First-principles data

[DFT (r2SCAN)] oxygen vacancy in amorphous InGaZnO₄, 168-atom sample no. 1 (remark: a learned potential made the glass; not checked against measurements): long-range migration barrier from the deepest site (charge +2) = 1.54 eV
[ωB97X-D3(BJ)] transition state of the gas-phase reaction HfCpCl3 + Si(NH2)3 → HfCpCl2 + SiCl(NH2)3, doublet path; second reactant: a molecular model of a K centre, which is a threefold Si with an unpaired electron; surface modeled: silicon nitride (remark: another of the model's groups binds in the highest saddle, which may lie too low): Hf-Cl distance (breaking bond) = 2.54 Å, Hf-Cl Mayer bond order (breaking bond) = 0.57, Si-Cl distance (forming bond) = 2.35 Å, Si-Cl Mayer bond order (forming bond) = 0.62